First-principles data

Bi3RhCo (#65) by r2SCAN+rVV10 → E_f 0.04 eV atom⁻¹
CdCu3SbS5 (#31) by r2SCAN+rVV10 → crystal density 4.82 g/cm^3, decomposition energy (negative if stable) 40 meV atom⁻¹, E_coh 3.57 eV atom⁻¹, total density of states (TDOS) at EF 0.04 per eV per atom
Cr3Si4O12 (#5) by r2SCAN+U+rVV10 → G 81 GPa, Young modulus 205 GPa
BiSr3O5 (#9) by r2SCAN → volume 17.1 Å3/atom